HSE predicts that S on B's site in AgBS2 (space group R3c) has a donor level (+/0) above Ev of 1.11 eV, a donor level (+/0) below Ec of 1.93 eV, an acceptor level (0/-) above Ev of 1.28 eV and an acceptor level (0/-) below Ec of 1.76 eV.
r2SCAN with HSE06 band edges predicts that V_{Y} in scheelite YNbO₄ (remark: further charges may be stable) has a double donor level (2+/+) above Ev of 1.23 eV, a double donor level (2+/+) below Ec of 4.23 eV, a transition level (+/-) above Ev of 1.28 eV, a transition level (+/-) below Ec of 4.18 eV, a double acceptor level (-/2-) above Ev of 1.28 eV and a double acceptor level (-/2-) below Ec of 4.17 eV.
r2SCAN with HSE06 band edges gives Hᵢ in Bi₄Ta₂O₁₁ (space group P1̄, No. 2) a transition level (+/-) above Ev of 3.17 eV and a transition level (+/-) below Ec of 0.88 eV.
HSE gives Sn_{In} in InAl₄Sb₅ (space group Imm2, No. 44) a donor level (+/0) above Ev of 1.26 eV, a donor level (+/0) below Ec of 0.34 eV, an acceptor level (0/-) above Ev of 1.50 eV and an acceptor level (0/-) below Ec of 0.10 eV.
r2SCAN+rVV10 with HSE06 band edges gives N_{Se} in BiSe₂ (space group C2/m, No. 12) (Wyck. 4i, x/a = 0.39, y/b = 0, z/c = 0.93) a donor level (+/0) above Ev of 0.13 eV, a donor level (+/0) below Ec of 0.90 eV, an acceptor level (0/-) above Ev of 0.41 eV and an acceptor level (0/-) below Ec of 0.62 eV.
r2SCAN+rVV10 with HSE06 band edges gives Sr_{Ag} in CaAcAgTe₃ (space group P2₁/m, No. 11) a donor level (+/0) above Ev of 1.45 eV and a donor level (+/0) below Ec of 0.03 eV.
r²SCAN gives C_{O} in monoclinic ZrO₂ (space group P2₁/c, No. 14) (remark: C_O(+6) may not be converged; the host may rearrange around C_O(+4)) a transition level (6+/4+) above Ev of 1.60 eV.
HSE predicts that Mn_{Nb} in sulvanite Cu₃NbS₄ (space group P4̄3m, No. 215) has an acceptor level (0/-) above Ev of 1.33 eV, an acceptor level (0/-) below Ec of 1.29 eV, a double acceptor level (-/2-) above Ev of 2.18 eV and a double acceptor level (-/2-) below Ec of 0.45 eV.